{"compound": "w-ZnS", "system": "stress-free, single domain", "method": "r2SCAN+rVV10", "remark": "not checked against measurements", "elastic constant C11 [GPa]": 130, "elastic constant C12 [GPa]": 62, "elastic constant C13 [GPa]": 48, "elastic constant C33 [GPa]": 155, "elastic constant C44 [GPa]": 29}
{"compound": "lanthanum-doped HfO2 in the polar Pca2_1 phase, La on 6.25% of cation sites with compensating V_O on 1.56% of O sites", "system": "(111)-oriented film, ε = -2% (biaxial), one Hf30La2O63 special quasirandom structure, monodomain, x1 along the long cell axis, x3 along P referenced to fluorite", "method": "DFT (LDA)", "remark": "not checked against measurements", "elastic constant C11 [GPa]": 425, "elastic constant C22 [GPa]": 385, "elastic constant C33 [GPa]": 380, "elastic constant C23 [GPa]": 140, "elastic constant C13 [GPa]": 150, "elastic constant C12 [GPa]": 180}
{"compound": "wurtzite-type ZnO containing Ga at 8.33% of cation sites and charge-balancing cation vacancies at 4.17% of cation sites", "system": "zero external stress, random alloy modelled by one Zn42Ga4O48 SQS, no domain walls", "method": "DFT-PBEsol", "remark": "not checked against measurements; the gap is narrow, which makes responses unsure", "elastic constant C11 [GPa]": 183, "elastic constant C12 [GPa]": 107, "elastic constant C13 [GPa]": 94, "elastic constant C33 [GPa]": 191, "elastic constant C44 [GPa]": 35}
{"compound": "wurtzite GaN with 50% Sc on the cation sublattice", "system": "(0001) film, -1% epitaxial strain, one Ga24Sc24N48 SQS supercell, single-domain state", "method": "DFT (LDA)", "remark": "not checked against measurements", "elastic constant C11 [GPa]": 273, "elastic constant C12 [GPa]": 160, "elastic constant C13 [GPa]": 139, "elastic constant C33 [GPa]": 162, "elastic constant C44 [GPa]": 75}
{"compound": "wurtzite Al0.75Sc0.25N with 8.33% Ga on the cation sublattice", "system": "(0001) film, -3% epitaxial strain, one Al32Sc12Ga4N48 SQS supercell, single-domain state", "method": "DFT-PBEsol", "remark": "not checked against measurements", "elastic constant C11 [GPa]": 339, "elastic constant C12 [GPa]": 169, "elastic constant C13 [GPa]": 133, "elastic constant C33 [GPa]": 312, "elastic constant C44 [GPa]": 75}
{"compound": "AlN (wurtzite), Be content 16.7% and Ti content 16.7% of cation sites", "system": "zero external stress, random alloy modelled by one Al32Be8Ti8N48 SQS, no domain walls", "method": "r2SCAN+rVV10", "remark": "not checked against measurements", "elastic constant C11 [GPa]": 353, "elastic constant C12 [GPa]": 142, "elastic constant C13 [GPa]": 125, "elastic constant C33 [GPa]": 267, "elastic constant C44 [GPa]": 113}
{"compound": "polar orthorhombic (Pca21) ZrO2 with Al on 6.25% of the cation sites and W on 3.12% of the cation sites", "system": "stress-free, one quasi-random Zr29Al2WO64 cell, single domain, axis 1 the long one and 3 along the polarization as counted from fluorite", "method": "DFT-HSE06", "remark": "not checked against measurements", "elastic constant C11 [GPa]": 247, "elastic constant C22 [GPa]": 377, "elastic constant C33 [GPa]": 379, "elastic constant C23 [GPa]": 127, "elastic constant C13 [GPa]": 66, "elastic constant C12 [GPa]": 100}
{"compound": "calcium-doped Hf0.5Zr0.5O2 in the polar Pca2_1 phase, Ca on 3.12% of cation sites with compensating V_O on 1.56% of O sites", "system": "(111)-oriented film, ε = -3% (biaxial), one Zr16Hf15CaO63 special quasirandom structure, monodomain, x1 along the long cell axis, x3 along P referenced to fluorite", "method": "r2SCAN+rVV10", "remark": "not checked against measurements", "elastic constant C11 [GPa]": 434, "elastic constant C22 [GPa]": 405, "elastic constant C33 [GPa]": 382, "elastic constant C23 [GPa]": 135, "elastic constant C13 [GPa]": 149, "elastic constant C12 [GPa]": 186}
{"compound": "polar Pca2₁ Hf0.5Zr0.5O2 with cation-site fractions of 12.5% Y and 12.5% Ta", "system": "mechanically free, single Hf12Zr12Y4Ta4O64 SQS, monodomain, long axis as 1, polarization as 3, sign of P taken from the fluorite reference", "method": "DFT-PBEsol", "remark": "not checked against measurements", "elastic constant C11 [GPa]": 346, "elastic constant C22 [GPa]": 371, "elastic constant C33 [GPa]": 355, "elastic constant C23 [GPa]": 124, "elastic constant C13 [GPa]": 107, "elastic constant C12 [GPa]": 139}
{"compound": "ferroelectric orthorhombic (Pca2_1) HfO2 with 4.69% uncompensated oxygen vacancies (per O site)", "system": "zero external stress, Hf32O61 periodic cell, one domain, index 1 for the long axis and 3 for the polar axis, pointing along P relative to fluorite", "method": "DFT-HSE06", "remark": "not checked against measurements", "elastic constant C11 [GPa]": 377, "elastic constant C22 [GPa]": 400, "elastic constant C33 [GPa]": 373, "elastic constant C23 [GPa]": 123, "elastic constant C13 [GPa]": 105, "elastic constant C12 [GPa]": 143}
{"compound": "lutetium-doped ZrO2 in the polar Pca2_1 phase, Lu on 6.25% of cation sites with compensating V_O on 1.56% of O sites", "system": "mechanically free, single Zr30Lu2O63 SQS, monodomain, long axis as 1, polarization as 3, sign of P taken from the fluorite reference", "method": "DFT-HSE06", "remark": "not checked against measurements", "elastic constant C11 [GPa]": 339, "elastic constant C22 [GPa]": 391, "elastic constant C33 [GPa]": 391, "elastic constant C23 [GPa]": 130, "elastic constant C13 [GPa]": 102, "elastic constant C12 [GPa]": 134}
{"compound": "orthorhombic Pca2₁ Hf0.5Zr0.5O2", "system": "(101)-oriented film, ε = -3% (biaxial), one Hf16Zr16O64 special quasirandom structure, monodomain, x1 along the long cell axis, x3 along P referenced to fluorite", "method": "DFT-r2SCAN", "remark": "not checked against measurements", "elastic constant C11 [GPa]": 425, "elastic constant C22 [GPa]": 387, "elastic constant C33 [GPa]": 397, "elastic constant C23 [GPa]": 138, "elastic constant C13 [GPa]": 129, "elastic constant C12 [GPa]": 187}
{"compound": "scandium-doped ZrO2 in the polar Pca2_1 phase, Sc on 6.25% of cation sites with compensating V_O on 1.56% of O sites", "system": "(001)-oriented film, ε = +3% (biaxial), one Zr30Sc2O63 special quasirandom structure, monodomain, x1 along the long cell axis, x3 along P referenced to fluorite", "method": "DFT-r2SCAN", "remark": "not checked against measurements", "elastic constant C11 [GPa]": 106, "elastic constant C22 [GPa]": 317, "elastic constant C33 [GPa]": 321, "elastic constant C23 [GPa]": 91, "elastic constant C13 [GPa]": 26, "elastic constant C12 [GPa]": 4}
{"compound": "Ge-doped, O-deficient polar orthorhombic Pca2_1 Hf0.5Zr0.5O2 with Ge on 6.25% of cation sites and uncompensated vacancies on 3.12% of O sites", "system": "mechanically free, single Hf15Zr15Ge2O62 SQS, monodomain, long axis as 1, polarization as 3, sign of P taken from the fluorite reference", "method": "DFT-PBEsol", "remark": "not checked against measurements", "elastic constant C11 [GPa]": 329, "elastic constant C22 [GPa]": 332, "elastic constant C33 [GPa]": 323, "elastic constant C23 [GPa]": 105, "elastic constant C13 [GPa]": 93, "elastic constant C12 [GPa]": 123}
{"compound": "wurtzite GaN with 16.7% Y on the cation sublattice", "system": "(0001) film, +2% epitaxial strain, one Ga40Y8N48 SQS supercell, single-domain state", "method": "r2SCAN+rVV10", "remark": "not checked against measurements", "elastic constant C11 [GPa]": 266, "elastic constant C12 [GPa]": 114, "elastic constant C13 [GPa]": 104, "elastic constant C33 [GPa]": 257, "elastic constant C44 [GPa]": 83}
{"compound": "wurtzite Al0.83Sc0.17N:O with 6.25% anion-site substitution and 2.08% of cation sites vacant for charge compensation", "system": "zero external stress, random alloy modelled by one Al39Sc8N45O3 SQS, no domain walls", "method": "DFT-HSE06", "remark": "not checked against measurements", "elastic constant C11 [GPa]": 340, "elastic constant C12 [GPa]": 141, "elastic constant C13 [GPa]": 122, "elastic constant C33 [GPa]": 262, "elastic constant C44 [GPa]": 108}
{"compound": "wurtzite GaN with 8.33% Y on the cation sublattice", "system": "(0001) film, +1% epitaxial strain, one Ga44Y4N48 SQS supercell, single-domain state", "method": "r2SCAN+rVV10", "remark": "not checked against measurements", "elastic constant C11 [GPa]": 308, "elastic constant C12 [GPa]": 124, "elastic constant C13 [GPa]": 104, "elastic constant C33 [GPa]": 317, "elastic constant C44 [GPa]": 89}
{"compound": "polar Pca2₁ HfO2 with cation-site fractions of 6.25% In and 6.25% Ta", "system": "mechanically free, single Hf28In2Ta2O64 SQS, monodomain, long axis as 1, polarization as 3, sign of P taken from the fluorite reference", "method": "DFT-r2SCAN", "remark": "not checked against measurements", "elastic constant C11 [GPa]": 360, "elastic constant C22 [GPa]": 408, "elastic constant C33 [GPa]": 400, "elastic constant C23 [GPa]": 132, "elastic constant C13 [GPa]": 102, "elastic constant C12 [GPa]": 140}
{"compound": "polar orthorhombic (Pca21) Hf0.5Zr0.5O2 with Ti on 6.25% of the cation sites", "system": "(111) film at -1% biaxial strain, one quasi-random Hf15Zr15Ti2O64 cell, single domain, axis 1 the long one and 3 along the polarization as counted from fluorite", "method": "DFT-r2SCAN", "remark": "not checked against measurements", "elastic constant C11 [GPa]": 363, "elastic constant C22 [GPa]": 400, "elastic constant C33 [GPa]": 389, "elastic constant C23 [GPa]": 127, "elastic constant C13 [GPa]": 101, "elastic constant C12 [GPa]": 138}
{"compound": "wurtzite-type Al0.67Sc0.33N containing Ge at 18.8% of cation sites and charge-balancing cation vacancies at 6.25% of cation sites", "system": "zero external stress, random alloy modelled by one Al20Sc16Ge9N48 SQS, no domain walls", "method": "DFT-HSE06", "remark": "not checked against measurements", "elastic constant C11 [GPa]": 273, "elastic constant C12 [GPa]": 130, "elastic constant C13 [GPa]": 110, "elastic constant C33 [GPa]": 187, "elastic constant C44 [GPa]": 95}
{"compound": "Pca21-phase HfO2 doped with 6.25% Al and 3.12% Ti (cation-site basis) and containing 1.56% compensating O vacancies (O-site basis)", "system": "mechanically free, single Hf29Al2TiO63 SQS, monodomain, long axis as 1, polarization as 3, sign of P taken from the fluorite reference", "method": "DFT-PBEsol", "remark": "not checked against measurements", "elastic constant C11 [GPa]": 320, "elastic constant C22 [GPa]": 381, "elastic constant C33 [GPa]": 390, "elastic constant C23 [GPa]": 131, "elastic constant C13 [GPa]": 103, "elastic constant C12 [GPa]": 131}
{"compound": "polar orthorhombic (Pca21) ZrO2 with Al on 3.12% of the cation sites, Sc on 3.12% of the cation sites and compensating vacancies on 1.56% of the O sites", "system": "stress-free, one quasi-random Zr30AlScO63 cell, single domain, axis 1 the long one and 3 along the polarization as counted from fluorite", "method": "DFT-HSE06", "remark": "not checked against measurements", "elastic constant C11 [GPa]": 320, "elastic constant C22 [GPa]": 389, "elastic constant C33 [GPa]": 394, "elastic constant C23 [GPa]": 128, "elastic constant C13 [GPa]": 94, "elastic constant C12 [GPa]": 123}
{"compound": "HfO2 (Pca2₁) doped with Ce at 12.5% of the cation sublattice", "system": "(001)-oriented film, ε = +2% (biaxial), one Hf28Ce4O64 special quasirandom structure, monodomain, x1 along the long cell axis, x3 along P referenced to fluorite", "method": "DFT (LDA)", "remark": "not checked against measurements", "elastic constant C11 [GPa]": 306, "elastic constant C22 [GPa]": 376, "elastic constant C33 [GPa]": 348, "elastic constant C23 [GPa]": 126, "elastic constant C13 [GPa]": 103, "elastic constant C12 [GPa]": 111}
{"compound": "polar orthorhombic (Pca21) Hf0.5Zr0.5O2 with Cd on 9.38% of the cation sites and compensating vacancies on 4.69% of the O sites", "system": "stress-free, one quasi-random Zr15Hf14Cd3O61 cell, single domain, axis 1 the long one and 3 along the polarization as counted from fluorite", "method": "DFT-HSE06", "remark": "not checked against measurements; the polar phase is strongly distorted; a more distorted form of the stress-free polar phase is lower", "elastic constant C11 [GPa]": 290, "elastic constant C22 [GPa]": 380, "elastic constant C33 [GPa]": 382, "elastic constant C23 [GPa]": 126, "elastic constant C13 [GPa]": 100, "elastic constant C12 [GPa]": 117}